Simulation summary

## lone Al adatom at a square-microfaceted A step on Au(111)
transition-state theory on RPBE with r2SCAN+rVV10's prefactor results
remark: the same calculation in r2SCAN+rVV10 missed its lab check on barriers; a lower site may have been missed; the adatom is metastable, as it's lower once it enters or rearranges the surface
hopping rate per path for step descent at 25 °C: 3.9e+10 s⁻¹
hopping rate per path for step descent at 100 °C: 9.6e+10 s⁻¹

## lone Bi adatom at a square-microfaceted A step on Os(0001)
transition-state theory on RPBE with r2SCAN+rVV10's prefactor results
remark: the same calculation in r2SCAN+rVV10 missed its lab check on barriers; only a scale, as the barrier is under 3 kT
hopping rate per path for step descent at 250 °C: 1.1e+11 s⁻¹
hopping rate per path for step descent at 400 °C: 1.8e+11 s⁻¹